{"compound": "chromium(II) bromide", "space_group": "C2/m, #12", "method": "r2SCAN meta-GGA", "calculated minimum direct band gap [eV]": 1.39}
{"compound": "RbK3SnO3", "space_group": "P1", "method": "HSE06 hybrid DFT", "calculated minimum direct band gap [eV]": 2.82}
{"compound": "RbLiTeO4", "space_group": "P21/m", "method": "HSE06 hybrid DFT", "calculated minimum direct band gap [eV]": 4.03}
{"compound": "FGeN", "space_group": "Iba2, #45", "method": "r2SCAN+rVV10", "calculated minimum direct band gap [eV]": 3.72}
{"compound": "Bi2FO5Ta", "space_group": "Pc, #7", "method": "r2SCAN meta-GGA", "calculated minimum direct band gap [eV]": 3.06}
{"compound": "Cs3NaO18Pb8", "space_group": "C2/m, #12", "method": "r2SCAN+rVV10", "calculated minimum direct band gap [eV]": 0.60}
{"compound": "Li2ZnO2", "space_group": "I-4", "method": "r2SCANh", "calculated minimum direct band gap [eV]": 3.95, "theoretical density [g/cm³]": 3.86, "energy relative to the most stable decomposition products [meV/atom]": 46}
{"compound": "Ba3Si2O4Te3", "space_group": "R3m", "method": "HSEsol", "calculated minimum direct band gap [eV]": 2.80, "theoretical density [g/cm³]": 5.13, "energy relative to the most stable decomposition products [meV/atom]": 154}
{"compound": "F6TiZr", "space_group": "Fm-3m, #225", "method": "HSE06 hybrid DFT", "calculated minimum direct band gap [eV]": 1.82}
{"compound": "CoH5Sr2", "space_group": "I4mm, #107", "method": "HSE06 hybrid DFT", "calculated minimum direct band gap [eV]": 1.25}
{"compound": "BeMnCl4", "space_group": "Cmcm", "method": "r2SCAN+U", "calculated minimum direct band gap [eV]": 4.23}
{"compound": "CuNaS", "space_group": "P4/nmm, #129", "method": "DFT (PBE)", "calculated minimum direct band gap [eV]": 0.31}
{"compound": "HfNa2Se3", "space_group": "C2/m, #12", "method": "DFT (PBE)", "calculated minimum direct band gap [eV]": 1.79}
{"compound": "Co2GaNb2Sb", "space_group": "I-42d, #122", "method": "HSE06 hybrid DFT", "calculated minimum direct band gap [eV]": 1.26}
{"compound": "As2CdLaLi", "space_group": "P-3m1, #164", "method": "HSE06 hybrid DFT", "calculated minimum direct band gap [eV]": 1.22}
{"compound": "AuCs5Se2", "space_group": "P4/nmm, #129", "method": "HSE06 hybrid DFT", "calculated minimum direct band gap [eV]": 2.47}